* tricalcium tellurate (Ia-3): HSE computed lowest direct bandgap 3.54 eV
* KNaSr2Ti2Ta2N8 (P4mm): HSE computed lowest direct bandgap 1.32 eV
* Ta2VO6 (P4_2/mnm): HSE computed lowest direct bandgap 1.63 eV, volumetric mass density 8.11 g/cc, formation energy ΔEcp relative to the most competing phases -45 meV per atom
* Zn2GaO2N (Cmc2_1): r²SCAN computed lowest direct bandgap 1.43 eV
* Cu2MgHfO4 (P2/m): HSE computed lowest direct bandgap 3.39 eV, bandgap calculated with spin–orbit coupling (SOC) 3.38 eV
* tetragonal perovskite barium metatitanate: HSE computed lowest direct bandgap 3.77 eV, bandgap calculated with spin–orbit coupling (SOC) 3.31 eV; vs observed: smallest direct gap = 3.05 eV (tetragonal, single crystal, 298 K, from k^2 extrapolation, optical absorption edge), band gap = 3.3 eV (tetragonal)
* Mg3Nb6O11 (P-3m1): HSE computed lowest direct bandgap 1.68 eV
* Na6MgCd8Al8P16 (P1): HSE computed lowest direct bandgap 2.12 eV
* NaAcMg4Zn12N12 (P1): r2SCANh computed lowest direct bandgap 0.94 eV, volumetric mass density 5.72 g/cc, formation energy ΔEcp relative to the most competing phases 31 meV per atom
* InSbF6 (R-3): HSE computed lowest direct bandgap 4.92 eV, bandgap calculated with spin–orbit coupling (SOC) 4.52 eV
* ordered Cd0.5Zn0.5Te (I-42d): HSE computed lowest direct bandgap 1.79 eV, bandgap calculated with spin–orbit coupling (SOC) 1.49 eV
* GaClF2 (P4/ncc): HSE computed lowest direct bandgap 3.76 eV
* Mg7Cd2O9 (Immm): HSE computed lowest direct bandgap 4.07 eV, bandgap calculated with spin–orbit coupling (SOC) 4.07 eV
* NaSnP (Pnma): HSE computed lowest direct bandgap 0.69 eV
* Sr3VO5 (P4/ncc): HSE computed lowest direct bandgap 2.58 eV
* CuIn2PS2 (I-4m2): HSE computed lowest direct bandgap 0.98 eV, bandgap calculated with spin–orbit coupling (SOC) 0.98 eV